Simulation summary

## Ca3GeO (#74), neutral O vacancy defect, 30-atom cell, from the pure elements
MACE-MPA-0 (machine-learned potential) results
formation enthalpy: 7.2 eV

## Ti2TaNbAl12 (#47), neutral Al vacancy defect (site 6 of 6), 32-atom cell, from the pure elements
PBEsol results
formation enthalpy: 2.8 eV

## Si2CGe (#6), neutral C vacancy defect (next to 3 Ge and 1 Si), 32-atom cell, from the pure elements
PBE results
remark: doubtful: it includes the strain energy of another functional's geometry
formation enthalpy: -0.2 eV

## silica (#74), neutral Si vacancy defect, 36-atom cell, O-rich
r2SCAN results
remark: doubtful: it includes the strain energy of another functional's geometry
formation enthalpy: 8.1 eV

## Y2TaNbO8 (#5), neutral O vacancy defect (site 4 of 4), 24-atom cell, from the pure elements
MACE-MPA-0 (machine-learned potential) results
formation enthalpy: 5.8 eV

## α-AgGaO2 (R-3m), neutral Ga-on-Ag antisite, 28-atom cell, from the pure elements
PBEsol results
formation enthalpy: -0.5 eV

## LiBiCl2Br2 (#65), neutral Br on the Cl site, 24-atom cell, from the pure elements
LDA results
remark: doubtful: it includes the strain energy of another functional's geometry
formation enthalpy: 0.2 eV

## GeSi2O6 (#5), neutral Ge vacancy defect, 36-atom cell, from the pure elements
r2SCAN+D3(BJ) results
remark: doubtful: it includes the strain energy of another functional's geometry
formation enthalpy: 12.8 eV

## WSiC2 (#156), neutral Si on the C site (next to 1 Si and 3 W), 32-atom cell, from the pure elements
LDA results
remark: doubtful: it includes the strain energy of another functional's geometry
formation enthalpy: 0.7 eV

## Hf3TiC4 (R-3m), neutral Hf vacancy (site 2 of 2), 32-atom cell, from the pure elements
PBE results
remark: doubtful: it includes the strain energy of another functional's geometry
formation enthalpy: 9.8 eV

## AlB2-type HfB2 (P6/mmm), neutral Hf vacancy, 24-atom cell, Hf-rich
MS2 results
remark: doubtful: it includes the strain energy of another functional's geometry
formation enthalpy: 5.5 eV

## CaF2-type cobalt disilicide, neutral Co self-interstitial, 24-atom cell, Si-rich
WC results
remark: doubtful: it includes the strain energy of another functional's geometry
formation enthalpy: 1.2 eV